Computed values

a-InGaZnO (In:Ga:Zn = 1:4:1), Ga atom (bonded to 4 O; 3.58 Å from the defect) (the higher in coupling of 2 such) at an O vacancy (charge +2; the missing O was bonded to 2 Ga and 2 Zn; nearest metals Ga at 2.0 Å, Zn at 2.4 Å, Ga at 2.8 Å, Zn at 2.9 Å and Zn at 3.3 Å) by r²SCAN (remark: such values missed their lab check; a learned potential made the glass) -> quadrupole coupling C_Q of ⁷¹Ga 33.4 MHz, field-gradient asymmetry η 0.71
amorphous In-Ga oxide (In:Ga = 1:2), Ga atom (bonded to 5 O; 3.66 Å from the defect) at interstitial H (charge +1; as a hydroxyl; nearest metals Ga at 2.4 Å, In at 2.6 Å, In at 2.7 Å, In at 3.0 Å and Ga at 3.1 Å) by r²SCAN (remark: such values missed their lab check; a learned potential made the glass) -> quadrupole coupling C_Q of ⁷¹Ga 22.9 MHz, field-gradient asymmetry η 0.87
amorphous InGaO_x (In/Ga = 1/5), Ga atom (neighbours O at 1.80, 1.83 and 1.85 Å; H at 1.71 Å; nearest metal Ga at 3.04 Å; 1.71 Å from the defect) at an O vacancy holding two H (charge +2; as one H on metal and a hydroxyl; the missing O was bonded to 3 Ga; nearest metals Ga at 1.9 Å, Ga at 1.9 Å, Ga at 3.1 Å, Ga at 3.8 Å and Ga at 3.9 Å) by r²SCAN (remark: such values missed their lab check; a learned potential made the glass) -> quadrupole coupling C_Q of ⁷¹Ga 20.0 MHz, field-gradient asymmetry η 0.56
amorphous GaZnO_x (Ga/Zn = 2/1), Ga atom (bonded to 4 O at 1.78 to 1.87 Å), quenched sample no. 8, free of defects by r²SCAN (remark: such values missed their lab check; a learned potential made the glass) -> quadrupole coupling C_Q of ⁷¹Ga 14.7 MHz, field-gradient asymmetry η 0.07
Ga2O3 in the amorphous phase, Ga atom (bonded to 4 O at 1.83 to 1.90 Å), quenched sample no. 5, free of defects by r²SCAN (remark: such values missed their lab check; a learned potential made the glass) -> quadrupole coupling C_Q of ⁷¹Ga 8.2 MHz, field-gradient asymmetry η 0.38
amorphous GaZnO_x (Ga/Zn = 5/1), Ga atom (bonded to 4 O at 1.84 to 1.90 Å), quenched sample no. 5, free of defects by HSE06 on r2SCAN geometries (remark: such values missed their lab check; a learned potential made the glass) -> quadrupole coupling C_Q of ⁷¹Ga 21.6 MHz
amorphous InGaO_x (In/Ga = 1/1), Ga atom (bonded to 4 O; 2.84 Å from the defect) at an O vacancy (charge +2; the missing O was bonded to 1 In and 2 Ga; nearest metals Ga at 2.2 Å, Ga at 2.3 Å, In at 2.5 Å, Ga at 2.8 Å and Ga at 3.6 Å) by HSE06 on r2SCAN geometries (remark: such values missed their lab check; a learned potential made the glass) -> quadrupole coupling C_Q of ⁷¹Ga 8.3 MHz
a-InGaZnO (In:Ga:Zn = 3:2:1), Ga atom (bonded to 4 O at 1.82 to 1.86 Å), quenched sample no. 4, free of defects by HSE06 on r2SCAN geometries (remark: such values missed their lab check; a learned potential made the glass) -> quadrupole coupling C_Q of ⁷¹Ga -16.7 MHz
amorphous GaZnO_x (Ga/Zn = 1/1), Ga atom (bonded to 4 O; to 5 O without the defect; 2.02 Å from the defect) at an O vacancy (charge +2; the missing O was bonded to 2 Ga and 2 Zn; nearest metals Ga at 1.8 Å, Ga at 2.0 Å, Zn at 2.1 Å, Zn at 2.6 Å and Zn at 3.4 Å) by HSE06 on r2SCAN geometries (remark: such values missed their lab check; a learned potential made the glass) -> quadrupole coupling C_Q of ⁷¹Ga -13.9 MHz
amorphous InGaO_x (In/Ga = 3/1), Ga atom (bonded to 4 O; to 6 O without the defect; 2.54 Å from the defect) at an O vacancy (charge 0; the missing O was bonded to 3 In and 1 Ga; nearest metals In at 1.5 Å, In at 2.4 Å, Ga at 2.5 Å, In at 2.6 Å and In at 2.8 Å) by r²SCAN (remark: such values missed their lab check; a learned potential made the glass; it may ionize in a larger cell; includes a lasting rearrangement of the glass) -> quadrupole coupling C_Q of ⁷¹Ga 27.1 MHz, field-gradient asymmetry η 0.26
a-InGaZnO (In:Ga:Zn = 2:3:1), Ga atom (bonded to 4 O at 1.82 to 1.88 Å) (the lower in coupling of 2 such), quenched sample no. 8, free of defects by r²SCAN (remark: such values missed their lab check; a learned potential made the glass) -> quadrupole coupling C_Q of ⁷¹Ga -15.4 MHz, field-gradient asymmetry η 0.80